Simulation summary

Q: What does RPBE//rev-vdW-DF2 give for the reaction CCC* → C2* + C* on Si-terminated tetragonal WSi2(112) (remark: not checked against measurements; the surface itself rearranges)?
A: The reaction energy (each species adsorbed separately) is 0.94 eV.

Task: estimate the optB88-vdW//rev-vdW-DF2 result for the reaction CH3O* → HCHO* + H* on Ru/Si-terminated CsCl-type RuSi(110) (remark: not checked against measurements).
Answer: reaction energy (each species adsorbed separately) 0.63 eV

Task: estimate the optB88-vdW//r²SCAN+rVV10 result for the reaction Ru(tmm)(CO)3 → Ru(tmm)(CO)2* + CO* (Ru(tmm)(CO)3 = tricarbonyl(trimethylenemethane)ruthenium) at a full inhibitor layer of acetylacetone (enol) (bound by Hacac → C5H7O2* + ½ H2; 3.3 per nm²), less one molecule per cell, on clean Mo(110) (1.54 nm² periodic slab model) (remark: not checked against measurements).
Answer: reaction energy (from the separated reactants to the adsorbed products) -0.91 eV

Task: estimate the r²SCAN+rVV10//rev-vdW-DF2 result for the CH₃N* → CH₃* + N* step on the Si-terminated RhSi(011) slab (MnP prototype, axes b < a < c) (remark: not checked against measurements).
Answer: reaction energy (each species adsorbed separately) -0.07 eV